Computed values

We ran LC-ωPBE on a Ge3≡Ge• dangling bond near the GeO2/Ge(001) interface (1.5 Å into the Ge from interface 2, total charge 0, reaction: Ge• + NH3 → Ge-NH2 + H) (remark: one path at one site in one model; the bonds that change differ from those named; the released atom ends up bonded, not free; not checked against measurements) and found that its E_IS − E(DB⁰) − E(NH3, gas) is 0.25 eV and its apparent activation energy relative to the separated neutral dangling bond and gas-phase NH3 is 1.13 eV.
We ran LC-ωPBE on a Si dangling bond (backed by one Ge, one O and one Si) near the interface of HfO2/SiO2 on Si0.5Ge0.5(001) strained to Si (0.7 Å into the Si0.5Ge0.5 from interface 1, the upper (001) face of Si0.5Ge0.5 against SiO2, total charge 0, reaction: Si• + NH3 → Si-NH2 + H) (remark: one path at one site in one model; the molecule starts bonded to another atom; the released atom ends up bonded, not free; not checked against measurements) and found that its E_IS − E(DB⁰) − E(NH3, gas) is -1.76 eV.
When a threefold-coordinated Ga atom with one dangling bond and three N neighbours, near the interface between SiO2 and the polar faces of GaN (0.7 Å into the GaN from interface 1, the Ga face, (0001), of GaN against SiO2, total charge 0, reaction: Ga• + NH3 → Ga-NH2 + H) is calculated with r2SCAN meta-GGA (remark: one path at one site in one model; the released atom ends up bonded, not free; only one step of a longer route, starting from an intermediate; not checked against measurements), the E_IS − E(DB⁰) − E(NH3, gas) is -1.40 eV, the apparent activation energy relative to the separated neutral dangling bond and gas-phase NH3 is 0.00 eV and the final-state energy relative to the isolated neutral dangling bond and gas-phase NH3 is -0.32 eV.